| Formula | Symmetry | Case | Functional | Result |
|---|---|---|---|---|
| Cd₂ZnBeS₄ | #82 | Na at the Cd position | the study of a defect (r²SCAN+rVV10, against HSE06's band edges, with one trapped carrier's self-interaction removed) | mid-gap defect formation energy in the most favourable chemical-potential limit 0.25 eV |
| CaGe₂O₅ | #2 | H interstitial | the study of a defect (r²SCAN, against HSE06's band edges) | mid-gap defect formation energy in the most favourable chemical-potential limit 0.27 eV |
| ZnGeP2 | P-42c | Zn vacancy | the study of a defect (r²SCAN, against HSE06's band edges) | mid-gap defect formation energy in the most favourable chemical-potential limit 2.17 eV |
| chalcopyrite Ga₀.₅Al₀.₅N | - | Na interstitial | the study of a defect (r²SCAN, against HSE06's band edges) | mid-gap defect formation energy in the most favourable chemical-potential limit 4.80 eV; E_f(Na_i) at E_F = E_VBM + E_g/2 with μ_Na at its elemental value 4.66 eV |
| ordered Mg₀.₇₅Zn₀.₂₅Te | #215 | H interstitial | the study of a defect (r²SCAN, against HSE06's band edges) | mid-gap defect formation energy in the most favourable chemical-potential limit 2.00 eV |
| Cs2Rb2PdTe2Cl2 | Cmcm | interstitial H | the study of a defect (r²SCAN+rVV10, against HSE06's band edges) | mid-gap defect formation energy in the most favourable chemical-potential limit 1.67 eV |
| HfSnO3 | P21/c | N on O's site | the study of a defect (r²SCAN+rVV10, against HSE06's band edges, with one trapped carrier's self-interaction removed) | mid-gap defect formation energy in the most favourable chemical-potential limit 1.52 eV |
| AgCuBeSiTe₄ | #82 | H interstitial | the study of a defect (r²SCAN, against HSE06's band edges) | mid-gap defect formation energy in the most favourable chemical-potential limit 1.52 eV |
| SbBr3 | R-3 | Sn on Sb's site | the study of a defect (r²SCAN+rVV10, against HSE06's band edges, with one trapped carrier's self-interaction removed) | mid-gap defect formation energy in the most favourable chemical-potential limit 0.23 eV |
| Cu2GaAlTe4 | I-4 | interstitial H | the study of a defect (r²SCAN, against HSE06's band edges) | mid-gap defect formation energy in the most favourable chemical-potential limit 1.85 eV |
| Tl6Cd2Br3Cl7 | Pm | S on Cl's site | the study of a defect (r²SCAN+rVV10, against HSE06's band edges, with one trapped carrier's self-interaction removed) | mid-gap defect formation energy in the most favourable chemical-potential limit -0.24 eV |
| Zr₂O₃S | #4 | N at the O position | the study of a defect (r²SCAN, against HSE06's band edges) | mid-gap defect formation energy in the most favourable chemical-potential limit 0.94 eV |
| Th3SnO7 | P4/nmm | Y on Th's site | the study of a defect (r²SCAN+rVV10, against HSE06's band edges, with one trapped carrier's self-interaction removed) | mid-gap defect formation energy in the most favourable chemical-potential limit 0.21 eV |
| GaTeI | #62 | Sb at the Te position | the study of a defect (r²SCAN+rVV10, against HSE06's band edges, with one trapped carrier's self-interaction removed) | mid-gap defect formation energy in the most favourable chemical-potential limit 0.35 eV |
| Zn₂GaTaN₄ | #61 | C at the N position | the study of a defect (r²SCAN, against HSE06's band edges) | mid-gap defect formation energy in the most favourable chemical-potential limit 2.28 eV |
| La₂Zn₂O₂Te₂Se | #119 | As at the Se position | the study of a defect (r²SCAN, against HSE06's band edges) | mid-gap defect formation energy in the most favourable chemical-potential limit -0.31 eV |